| formula | system | functional | remark | result |
|---|---|---|---|---|
| OH-covered amorphous SiO2 (4.1 nm⁻²) | etch step (*O)3Si(OH) + HCl(g) → (*O)2SiCl(OH) + *OH (HCl breaking the Si-O back bond), at a site where one Si atom starts bonded to O at 1.59, O at 1.61, O at 1.64, O at 1.65 Å, 1.45 nm² cell | HSE06-D3(BJ)//r²SCAN+rVV10 | not checked against measurements; one patch of a glass that a learned potential made; one site of one small amorphous model; the surface is metastable, as it has a lower form | E_ads of the reactant prior to reaction (more negative = stronger binding) -0.49 eV; reaction energy from the separated reactants to the product 0.54 eV; reaction energy relative to the separated reactants, at the most favorable site found -0.72 eV |
| bare W(110) | reaction MoCl5 → MoCl4* + Cl* at a full inhibitor layer of acetylacetone (enol) (bound by Hacac → C5H7O2* + ½ H2; 2.7 per nm²), less one molecule per cell,, 1.48 nm² cell, gas at 10 Pa | transition-state theory on optB88-vdW//r²SCAN+rVV10 | not checked against measurements; from a constrained structure, not a true saddle; its electronic state is in doubt; other bonds change too; the product can fall back, so it assumes a further step that takes 1 s; with estimated vibrations | lg(r_net / s⁻¹) per site, competing pathways excluded, T = 250 °C -0.9; lg(r_net / s⁻¹) per site, competing pathways excluded, T = 400 °C -0.5; lg(r_net / s⁻¹) per site, competing pathways excluded, T = 550 °C -0.2 |
| gas-phase dissociative electron attachment e⁻ + TiEtCl2 → TiEtCl⁻ (rearranged) + Cl | - | PBE0-D3(BJ)//ωB97X-D3(BJ) | not checked against measurements; a ground state's spin is unsure | thermodynamic threshold energy at 0 K 4.07 eV |
| dissociation of adsorbed NH3 into adsorbed NH2 and H on O-precovered Mo(110) (8.0 O atoms per nm²) | 1.12 nm² cell | optB88-vdW//rev-vdW-DF2 | not checked against measurements | surface reaction energy ΔE, each adsorbate in its own cell -0.25 eV |